DFT results

crystal, symmetry, method, remark, magnetic moment per atom [μB/atom]
MgTe, P4₂/mnm, r2SCAN+rVV10, -, 0.0
Al₇Si, Fm-3m, r2SCAN, -, 0.0
Rh2Zr2O7, Fd-3m, r2SCAN, -, 0.0
AgMgSn, F-43m, r2SCAN, -, 0.0
Al₃MnSb₃Se, Pmm2, HSE06, -, 0.0
Bi₃In₅, I4/mcm, r2SCAN+rVV10, -, 0.0
MgAl2SiP4, Pmc21, r2SCAN, -, 0.0
DySe₂Tl, R-3m, r2SCAN+rVV10, 4f moments left out, 0.0
Cd₂KPrS₄, P-3m1, r2SCAN, 4f moments left out, 0.0
IrReW₆, Pm-3, r2SCAN, -, 0.0
foordite Nb₂O₆Sn, -, r2SCAN+rVV10, -, 0.0
Be3CrN4, P-43m, r2SCAN, -, 0.0
Ga₉Sb₁₃, Amm2, r2SCAN+rVV10, -, 0.0
RbPd2S3, R-3m, r2SCAN+rVV10, -, 0.0
CaIr₂P₂, P3₂21, r2SCAN, -, 0.0
Ca3Mg2Cu2Sb4, P-3m1, r2SCAN, -, 0.0
N₂RhZr₄, I4/mmm, PBEsol, -, 0.0
O₄RbRe, F-43m, PBE0, -, 0.0
NaRuO3, Pnma, r2SCAN, -, 0.0
Be₂CuNi, Fm-3m, r2SCAN+rVV10, -, 0.0
BaPbHf2Ge3O12, P212121, r2SCAN, -, 0.0
B₄DyMg, Cmmm, r2SCAN, 4f moments left out, 0.0
Au₉RhY₅, I4mm, r2SCAN, -, 0.0
B₄Os, P4₂/nmc, r2SCAN, -, 0.0
HfO₁₂V₄, Pbcn, r2SCAN, -, 0.0
GeHfIrLi₂RhSiTi, R3m, r2SCANh, -, 0.0
K₄Nb₈O₂₄Sn₃, R3m, r2SCAN, -, 0.0
Cr₄O₁₈SiTi₅, P-1, r2SCAN+U, -, 0.0
GeInSbTe₄, Pnma, r2SCAN, -, 0.0
Be2Hf7O16, Fm-3m, r2SCAN, -, 0.0
MgSn2F6, Pmn21, rev-vdW-DF2, -, 0.0
BBe₂CuS₄, Pmc2₁, r2SCAN, -, 0.0